Computed values

crystal	space group	method	result
NiC2O4	P21/c	r2SCAN+U, quasi-harmonic to first order	mean linear thermal expansivity α (r2SCAN+U, T = 300 K) 17.8 ppm/°C; Grüneisen γ (r²SCAN+U, 300 K) 1.14; r2SCAN+U thermal pressure coefficient at 300 K 2.80 MPa/K
Ti4Ir3	#2	r²SCAN	rms electron velocity at the Fermi level 2.65 10⁵ m/s; a-axis plasma frequency 2.72 eV; ħω_p,b 2.42 eV; ω_p,c 2.47 eV